Calculated properties

crystal; symmetry; system; method; result
Zn8Ge8Te8SO47; P1; -; r²SCANh; "theoretical band gap with SOC 2.62 eV; mass density 6.16 g/cm³; ΔE vs. competing phases 103 meV per atom"
hafnium nickel arsenide (HfNi4As2); P42/mnm; (111) slab, spin-restricted; r²SCAN; E_surf 1.58 J/m^2